crystal, space group, system, method, remark, result
"amorphous Si3N4, surface groups: 4.3 NH2/nm² + 4.3 NH/nm²", -, "reaction N-H* + HfCp(NMe2)3 → N-Hf(C5H5)(NMe2)2* + HNMe2 (HfCp(NMe2)3 = (cyclopentadienyl)tris(dimethylamido)hafnium) at a full inhibitor layer of hexafluoroacetylacetone (enol) (bound by Hhfac + NH2* → C5HO2F6* + NH3; 1.7 per nm²), less one molecule per cell,, 1.16 nm² surface unit cell", r²SCAN+rVV10, one patch of a glass that a learned potential made; the slab has a lower form, shorter reacting H-N distance at the transition state 1.30 Å; longer of the two H-N distances involved in the reaction at the transition state 1.32 Å; shorter reacting Hf-N distance at the transition state 2.23 Å; longer of the two Hf-N distances involved in the reaction at the transition state 2.59 Å
non-crystalline SiCN hydrogenated to 21 at.% H (cell formula Si46N32C26H28), -, one triplet O2 molecule, PBE0-D3(BJ) on r²SCAN+rVV10 geometries, "not checked against measurements; the glass is a bond-switching model; the search can miss sites where the gas takes an electron or reacts; for the intact gas, which may also react with the glass; in some cells the gas is partly an ion, which semilocal DFT favours, or some of the gas's spin passes to the glass, or another electronic state may be lower", "incorporation energy at the lowest-energy site (relative to the isolated gas species, negative if bound, median of 5 supercells) -0.13 eV"
tetragonal RhPb2, "I4/mcm, #140", r2SCAN-optimized geometry, r²SCAN + SOC, -, average Fermi velocity 5.38 ×10⁵ m/s
Si dangling bond backed by two C and one N near the nitrided SiO2/4H-SiC(11-20) interface, -, "0.6 Å into the 4H-SiC from interface 1, total charge 0, reaction: Si-H + HF → Si-F + H2", RPBE, one path at one site in one model; the products have a lower arrangement; not checked against measurements, FS energy vs. lone neutral passivated center and HF(g) 0.14 eV
Gd-doped wurtzite GaN with Gd on 16.7% of cation sites, -, "(0001)-oriented film at -3% biaxial strain, single Ga40Gd8N48 special quasirandom structure, monodomain", LDA, the same calculation in r2SCAN+rVV10 missed its lab check, "effective d33 of a film clamped by its substrate, along the film normal 1.67 pm/V"
amorphous Ga2O3 (a-Ga2O3), -, "H atom (neighbours Ga at 1.62 Å (which has 4 O), Ga at 1.70 Å (4 O); nearest O at 2.36 and 2.55 Å) at an O vacancy holding one H (charge -1; as H on metal; the missing O was bonded to 3 Ga; nearest metals Ga at 1.6 Å, Ga at 1.9 Å, Ga at 2.4 Å, Ga at 3.2 Å and Ga at 3.5 Å)", r²SCAN, "such values missed their lab check, which had only other elements; a learned potential made the glass; metals trap two of the electrons, and in HSE06 such forms are almost never as stable as charge +1", ²H quadrupole coupling constant C_Q 0.091 MHz; electric-field-gradient (EFG) asymmetry η 0.31
Al/Ni-terminated NiAl(110) with O in a subsurface interstitial position, -, "1.4 O/nm², most stable site at depth ≤ 2.15 Å", rev-vdW-DF2, -, largest shift in a host atom's position 0.32 Å; elastic energy of the host crystal 1.00 eV
the reaction CH2CHCH2* → CH2CHCH* + H* on Si-terminated NiSi2(111), -, -, optB88-vdW//rev-vdW-DF2, not checked against measurements, ΔEr (each adsorbed species calculated separately) 0.21 eV
the reaction PH* → H* + P* on Al/Ir-terminated IrAl(110), -, -, optB88-vdW//rev-vdW-DF2, the same calculation in rev-vdW-DF2 missed its lab check; the saddle is mainly another motion than the bond's breaking, barrier height from the adsorbed reactant to the transition state 0.49 eV
gas-phase silylation reaction InCl3 + SiHCl3 → In(SiCl3)Cl2 + HCl, -, -, PBE0-D3(BJ)//ωB97X-D3(BJ), not checked against measurements, "Δ‡H at 298 K (singlet PES, referenced to separated reactants) 127.5 kJ mol⁻¹"
a-InGaZnO4 at a low density of 5.53 g/cm³, -, "In atom (bonded to 5 O; to 6 O without the defect; 2.50 Å from the defect) at an O vacancy (charge +2; the missing O was bonded to 2 In and 1 Ga; nearest metals In at 2.4 Å, In at 2.5 Å, Ga at 2.9 Å, Ga at 3.0 Å and Zn at 3.1 Å)", r²SCAN, "such values missed their lab check, which had only other elements; a learned potential made the glass", ¹¹⁵In quadrupolar coupling constant C_Q 365 MHz; electric-field-gradient (EFG) asymmetry η 0.34
O vacancy near the interface of SiO2 on Si0.75Ge0.25(001) at the in-plane lattice constant of Si, -, "0.9 Å into the Si0.75Ge0.25 from interface 1, total charge 0, reaction: Si-Si + HF → Si-F + H-Si", HSE06, one path at one site in one model; not checked against measurements, energy of the transition state with respect to the neutral site plus free HF 0.97 eV; energy of the reaction-path end point relative to the neutral site and HF at infinite separation -1.41 eV
"zinc-blende SiC (3C, F-43m) containing 4.5×10²⁰ Te atoms/cm³ in place of 0.926% of the Si atoms", -, "regularly spaced neutral dopants, constrained to the pristine r2SCAN cell, no SO coupling", LAK on r²SCAN geometries, not checked against measurements, EF relative to the CB edge 0.420 eV
elementary step Nb(CH3)3Cl2(ads) + Si(ads) → Nb(CH3)3Cl(ads) + SiCl(ads) on the Si-terminated (10-12) surface of NbSi2, -, -, harmonic transition-state theory on r²SCAN+rVV10//rev-vdW-DF2, the same calculation in rev-vdW-DF2 missed its lab check on barriers; the saddle has no imaginary mode on a rigid slab, "log10 k_fwd (s⁻¹ per site, unit coverages) at 200 °C 7.5; log10 k_fwd (s⁻¹ per site, unit coverages) at 300 °C 8.4; log10 k_fwd (s⁻¹ per site, unit coverages) at 400 °C 9.0; log10 of the backward rate constant in site⁻¹ s⁻¹ at 300 °C and unit coverages 0.4"
"clean Ge(001)-2×1, with its top layer of Si", -, "reaction SiH2Cl2(g) → SiHCl2* + H* (dissociative adsorption) at the two atoms of one dimer (bare Si and bare Si), 2.56 nm² cell", transition-state theory on RPBE//r²SCAN+rVV10, r2SCAN+rVV10 missed its lab check on barriers, "log10(rate/s⁻¹) per free site from the gas at 1 Torr, 300 °C -2.5; log10(rate/s⁻¹) per free site from the gas at 1 Torr, 400 °C -2.0; log10(rate/s⁻¹) per free site from the gas at 1 Torr, 500 °C -1.5"
the third transition state in the aqueous cleavage of the Si-H bond of Si(OH)F2-H by HF2⁻, -, "3 further explicit waters, etchant at 1 mol/L, associative path; at this point: Si-H breaks and H transfer", B3LYP-D4/C-PCM, -, r(Si–H_leaving) 1.669 Å; magnitude of the imaginary vibrational frequency 740 1/cm
the aqueous cleavage of the Ge-Si bond of Ge(SiH3)(OH)2-SiH3 (a cluster model of SiGe) by H2F3⁻, -, "3 further explicit waters, etchant at 1 mol/L, direct path with no adduct", ωB97M-V/SMD//B3LYP-D4, this method missed its lab check; ωB97M-V's barriers for Ge and SiGe are far above those from measured etch rates, "gas-phase electronic contribution to ΔG‡ at 25 °C 16.2 kJ mol⁻¹; solvation contribution to the Gibbs free energy of activation (implicit solvent, 25 °C) 55.3 kJ mol⁻¹; vibrational zero-point term in the activation Gibbs energy at T = 25 °C 6.3 kJ mol⁻¹; thermal enthalpy component of the free energy barrier at 25 °C -3.0 kJ mol⁻¹; -TΔS term in the Gibbs free energy barrier at 25 °C 62.0 kJ mol⁻¹"
H/Si(100)-(2×1) with H-Si-Si-H dimers, -, "etch step (*O)2(*SiH)SiF + HF(g) → (*O)(*SiH)SiF2 + *OH (HF breaking the Si-O back bond; O inserted in two of its back bonds), 1.18 nm² supercell", RPBE//r²SCAN+rVV10, not checked against measurements, adsorption energy of the pre-reaction complex (negative if exothermic) -0.06 eV; E_rxn (product minus isolated reactants) -0.25 eV
aqueous cleavage of the Si-O bond of Si(OH)2-O in the ring Si(OH)2O(Si(OH)2O)3 (a cluster model of SiO2) by OH⁻, -, "3 additional explicit water molecules, 1 M etchant, associative mechanism", LC-ωPBE-D3(BJ)/SMD//B3LYP-D4, this method missed its lab check, "ΔG‡ at 25 °C (maximum rise in G from the reactants or any prior minimum) 56.4 kJ mol⁻¹; log₁₀(k_TST/s⁻¹) per bond (25 °C, [etchant] = 1 M) 2.9"
amorphous Al2O3 surface with an OH density of 7.2 nm⁻², -, "reaction Mo(CO)6 → Mo(CO)5* + CO at a full inhibitor layer of isopropanol (bound by iPrOH + OH* → C3H7O* + H2O; 3.6 per nm²), less one molecule per cell,, surface cell area 1.11 nm², p = 10 Pa", transition-state theory on optB88-vdW//r²SCAN+rVV10, not checked against measurements; one patch of a glass that a learned potential made; the slab has a lower form; with estimated vibrations, "log10 of the net turnover frequency in s⁻¹ at 150 °C, neglecting competing reactions -10.3; log10 of the net turnover frequency in s⁻¹ at 250 °C, neglecting competing reactions -8.3; log10 of the net turnover frequency in s⁻¹ at 350 °C, neglecting competing reactions -7.0"
the gas-phase reaction SnMe3(OiPr) → SnHMe3 + Me2CO, -, -, PBE0-D3(BJ), not checked against measurements, "single-step enthalpy barrier at 298 K 186.1 kJ mol⁻¹; Δ‡S (one step, 298 K, 1 bar) -14 J/(mol K)"
Co, Fm-3m, "free-standing 0.59 nm diameter [100] nanowire, 9 atoms per repeat", r²SCAN on rescaled PBEsol geometries, another spin state competes, maximum atomic magnetic moment 2.14 Bohr magnetons; lowest site magnetic moment (largest moment taken as positive) 1.87 Bohr magnetons; summed site magnetic moments Σm_i per 9-atom cell 18.03 Bohr magnetons
4H-silicon carbide, "P63mc, #186", "nitrogen interstitial next to the hydrogen interstitial, 4H polytype, charge 0, Cs symmetry, local vibrational mode: the highest of 8, mainly a stretch of C-H", PBEsol at r²SCAN's lattice, -, ν_harm 2812 1/cm
reaction MoO2(acac)2* + O* → MoO2(acac)* + CH3C(O)2CHC(CH3)O* on Mo(111), -, acac: acetylacetonate, optB88-vdW//rev-vdW-DF2, "the same calculation in rev-vdW-DF2 missed its lab check; the saddle is only one stage's, and another may be higher; the barrier may be too low, as DFT didn't follow the whole path; DFT didn't follow the whole path", energy barrier measured from the isolated adsorbed reactants 1.17 eV